Computed values

rock-salt MgO, substitutional Mn impurity at the Mg site (MnMg), q = +1, S = 2, ~D4h symmetry by PBEsol on HSE06 geometries → total net spin on magnesium atoms 0.03 electrons, total net spin on manganese atoms 3.59 electrons, total net spin on oxygen atoms 0.37 electrons
(Si2O)≡Si• + Br near the interface of HfO2/SiO2 on Si(001), distance from interface 4 0.5 Å, within Si, underside (001) face adjoining SiO2 by HISS (remark: one site in one model; shallow levels aren't counted; a lower structure may be missing; its depth differs with its charge) → equilibrium charge state for any Fermi level position in the Si gap 0.00 e